Calculated properties

r²SCAN gives the (11-20) surface of rhombohedral ordered AlP₀.₆As₀.₂Sb₀.₂ (space group R3m) (8.0 Å film) a specific surface energy of 0.8 J/m².
rev-vdW-DF2 predicts that a sodium-for-copper substitution (NaCu) (site 2 of 2) in tetragonal Cu₂ZnSnS₄ (space group I-4) (1 in 8) has a calculated energy gap between occupied and unoccupied states of 0.246 eV.
HSE gives the (100) surface of BaMg2AuSi (space group I4mm) (4.5 Å film) a calculated bandgap energy of 0.0 eV.
r²SCAN predicts that a neutral bismuth-site vacancy (VBi) in orthorhombic YGeBi (space group Cmcm) (30-atom cell) has a mean outward NN displacement Δr around the defect of -0.188 Å and a greatest distance moved by any host atom of 0.489 Å.
r2SCAN-L gives the (11-20) surface of trigonal IrAg₂CuAl₄ (space group P3m1) (10.5 Å film) (remark: doubtful: the cells may differ in a second way, such as a distortion that only some of them made, so their differences needn't come from the stated change) a density of electronic states g(E) within roughly 0.2 eV on either side of the Fermi level of 0.351 states/eV per atom.
GGA-PBEsol gives Ba substituting for Sr in Sr2Mg5In3 (space group C222) (1 in 6) a substitution energy E_sub of -0.1 eV.
HSE gives orthorhombic SrLaPd₂As₂ (space group Imm2) a volume per atom of 23 Å³ per atom.
GGA-PBEsol gives a neutral zirconium-on-palladium antisite defect (ZrPd) in cubic ZrCo₄Pd (space group F-43m) (24-atom cell) a density of electronic states g(E) within roughly 0.4 eV on either side of the Fermi level of 1.261 states/eV per atom, a spin polarisation in the vicinity of the Fermi level of -55.76 %, a net spin magnetisation per cell of 18.06 μB and a highest spin moment of any atom of 1.283 μB.
r²SCAN gives a neutral Ga vacancy (site 3 of 3) in Ga5AlP2Sb4 (space group P1) (24-atom cell, from the pure elements) (remark: doubtful) a defect formation energy of 2.7 eV.
GGA-PBEsol gives orthorhombic ordered BaSi₁.₅Ge₀.₅ (space group Imm2) a volume per atom of 25 Å³ per atom.
DFT-LDA gives hexagonal Cu₅Si (space group P-62m) (remark: doubtful: it includes the strain energy of another functional's geometry) a formation energy from the elements of -0.1 eV per atom.
r2SCAN+SOC gives a lead-for-tin substitution (PbSn) (site 3 of 4) in monoclinic La₃Ru₂Sn₇ (space group P2/m) (1 in 14) a density of electronic states g(E) within roughly 0.4 eV on either side of the Fermi level of 0.587 states/eV per atom.
GGA-PBEsol predicts that Pd substituting for Co in Heusler Co2MnGa (space group Fm-3m) (1 in 16) has a lattice parameter a of 5.667 Å, an avg. dopant–NN distance (8 neighbors) of 2.522 Å and a change in average atomic volume of 1.777 %.
GGA-PBEsol predicts that the (11-20) surface of trigonal CaAlSiH (space group P3m1) (6.2 Å film) has a specific surface energy of 1.1 J/m².
mBEEF predicts that Hf2TaSn2Se10 (space group C2/m) has a density of electronic states g(E) within roughly 0.4 eV on either side of the Fermi level of 0.170 states/eV per atom.
PET-OMat-S+D3(BJ) (machine-learned potential) gives a neutral gallium-site vacancy (VGa) in rhombohedral ordered In₁.₅Ga₀.₅S₁.₅Se₁.₅ (space group R3) (40-atom cell, from the pure elements) a defect formation energy of 3.3 eV.
GGA-PBEsol gives a cadmium-for-indium substitution (CdIn) in monoclinic Ba₃In₂P₄ (space group C2/c) (1 in 8) a substitution energy E_sub of 0.9 eV.
r²SCAN predicts that monoclinic ordered Cd₀.₂Zn₀.₈Se₀.₈Te₀.₂ (space group C2) has a lattice parameter a of 5.830 Å, a length of lattice vector b of 29.34 Å, a unit cell dimension c of 4.115 Å, a theoretical density of 5.437 g/cm^3, a mean nearest-neighbour distance of 2.502 Å and an average bond length from Se to its 4 closest atoms of 2.495 Å.
r²SCAN gives hexagonal YAg₆Al₄ (space group P-6m2) a lattice parameter a of 7.390 Å and a unit cell dimension c of 4.221 Å.
GGA-PBEsol gives the (110) surface of tetragonal Mg₂Rh₃In (space group P4/mmm) (6.6 Å film) a specific surface energy of 1.7 J/m².
GGA-PBEsol gives an antimony-for-selenium substitution (SbSe) (next to 4 Ca and 1 Sn) in orthorhombic Ca₂SnSe₄ (space group Pbam) (1 in 16) a substitution energy E_sub of 2.6 eV.
r2SCAN+SOC gives the (100) surface of Mg3ZnGa4 (space group Immm) (4.5 Å film) (remark: doubtful: it includes the strain energy of another functional's geometry) a specific surface energy of 0.7 J/m².
GGA-PBEsol predicts that the (110) surface of cubic ScZrRuFe (space group F-43m) (11.1 Å film) has a work function φ of 4.2 eV.
r2SCAN+rVV10 predicts that Sb substituting for Te (site 1 of 2) in W2S2SeTe (space group P3m1) (1 in 8) (remark: doubtful) has a substitution energy E_sub of 0.8 eV.